Simulation summary

DFT-r2SCAN run on Ba6Sc2Ti4O17 (P63/mmc) finished: hole mass (in the ab plane) = 1.9 m_e
r²SCAN+rVV10 run on C12H12NaO12Tb (#20) finished: hole mass (along c) = 1.0 m_e
r²SCAN+rVV10 run on C10H12N2O3S (#2) finished: hole mass (at 5° from b) = 3.7 m_e, hole mass (at 5° from the normal to the bc plane) = 28 m_e
DFT-r2SCAN run on NaLi6BiO6 (R-3m) finished: hole mass (in the ab plane) = 1.9 m_e, hole mass (along c) = 1.3 m_e
r²SCAN+rVV10 run on K2TcBr4Cl2 (#12) finished: hole mass (normal to the bc plane) = 1.6 m_e, hole mass (along c) = 3.2 m_e, hole mass (along b) = 3.3 m_e
r²SCAN+U run on Ca3NiTiO6 (#167) finished: hole mass (in the ab plane) = 8.0 m_e, hole mass (along c) = 5.8 m_e
r²SCAN+rVV10 run on Cs3NbSe4 (#62) finished: hole mass (along a) = 3.8 m_e, hole mass (along b) = 5.3 m_e, hole mass (along c) = 14 m_e
DFT-r2SCAN run on AgAsS2 (#9) finished: hole mass (along b) = 0.49 m_e, hole mass (at 16° from a) = 1.1 m_e, hole mass (at 16° from the normal to the ab plane) = 2.4 m_e
DFT-r2SCAN run on AgRhSe2 (#12) finished: hole mass (at 8° from a) = 0.67 m_e, hole mass (along b) = 0.74 m_e, hole mass (at 8° from the normal to the ab plane) = 1.6 m_e
r²SCAN+rVV10 run on RbMg2TlBi2 (#99) finished: hole mass (in the ab plane) = 0.30 m_e, hole mass (along c) = 0.90 m_e
DFT-r2SCAN run on NaLiMnSe2 (#156) finished: hole mass (in the ab plane) = 3.7 m_e, hole mass (along c) = 2.2 m_e
r²SCAN+rVV10 run on Cs2PdSb2 (#63) finished: hole mass (along c) = 0.89 m_e, hole mass (along a) = 1.5 m_e, hole mass (along b) = 5.9 m_e
r²SCAN+U run on CaLa2CrO6 (#2) finished: hole mass (at 18° from [111]) = 7.9 m_e, hole mass (at 7° from [1−10]) = 13 m_e, hole mass (at 21° from [01−1]) = 16 m_e
DFT-r2SCAN run on Na3MoN3 (#9) finished: hole mass (at 8° from the normal to the ab plane) = 2.7 m_e, hole mass (at 8° from a) = 8.7 m_e, hole mass (along b) = 11 m_e
r²SCAN+rVV10 run on Mg2Sn2AsP3 (C2) finished: hole mass (at 12° from a) = 0.36 m_e, hole mass (along b) = 0.64 m_e, hole mass (at 12° from the normal to the ab plane) = 1.1 m_e
DFT-r2SCAN run on CuSe3Br (#53) finished: hole mass (along b) = 1.0 m_e, hole mass (along c) = 3.5 m_e, hole mass (along a) = 4.6 m_e
r²SCAN+U+rVV10 run on BeInVF6 (#1) finished: hole mass (at 20° from the normal to the bc plane) = 3.7 m_e, hole mass (at 9° from [01−1]) = 10 m_e, hole mass (at 10° from [111]) = 13 m_e
r²SCAN+rVV10 run on C8H11Cl2NPtSe (#2) finished: hole mass (at 6° from a) = 48 m_e
r²SCAN+rVV10 run on K2NaInCl4 (#10) finished: hole mass (at 3° from c) = 1.9 m_e, hole mass (along b) = 4.9 m_e, hole mass (at 3° from the normal to the bc plane) = 14 m_e
r²SCAN+rVV10 run on C12H14N6Ni (P-1) finished: hole mass (along b) = 1.7 m_e, hole mass (at 2° from the normal to the bc plane) = 24 m_e
DFT-r2SCAN run on BiRuTe (P21/c) finished: hole mass (at 7° from the normal to the ab plane) = 0.38 m_e, hole mass (along b) = 0.54 m_e, hole mass (at 7° from a) = 1.1 m_e
r²SCAN+rVV10 run on K3La2PuS6 (#12) finished: hole mass (along a) = 44 m_e
r²SCAN+rVV10 run on Y2SiCl2 (#166) finished: hole mass (in the ab plane) = 0.67 m_e, hole mass (along c) = 21 m_e
DFT-r2SCAN run on Dy3CoGaSe7 (#173) finished: hole mass (in the ab plane) = 2.0 m_e, hole mass (along c) = 2.6 m_e
DFT-r2SCAN run on ZnPdPt2O6 (Cmmm) finished: hole mass (along c) = 0.50 m_e, hole mass (along b) = 11 m_e, hole mass (along a) = 12 m_e
r²SCAN+rVV10 run on C14H10IN (#9) finished: hole mass (at 2° from the normal to the bc plane) = 3.0 m_e, hole mass (at 2° from c) = 18 m_e
DFT-r2SCAN run on KPu(PO4)2 (#12) finished: hole mass (along b) = 1.8 m_e, hole mass (at 16° from [10−1]) = 3.7 m_e
r²SCAN+U run on MgCr2Sb2(PO4)4 (#2) finished: hole mass (at 13° from b) = 10 m_e, hole mass (at 12° from a) = 24 m_e
r²SCAN+rVV10 run on Rb2Se (Pnma) finished: hole mass (along b) = 1.5 m_e, hole mass (along c) = 5.2 m_e, hole mass (along a) = 7.7 m_e
r²SCAN+rVV10 run on CsRb2SbCl6 (R3) finished: hole mass (in the ab plane) = 6.4 m_e, hole mass (along c) = 7.0 m_e
DFT-r2SCAN run on AuO(OH) (#2) finished: hole mass (at 24° from [101]) = 0.90 m_e, hole mass (at 11° from [11−1]) = 1.8 m_e, hole mass (at 11° from [011]) = 3.2 m_e
r²SCAN+rVV10 run on Tl2InI3 (#71) finished: hole mass (along b) = 0.29 m_e, hole mass (along c) = 0.47 m_e, hole mass (along a) = 0.47 m_e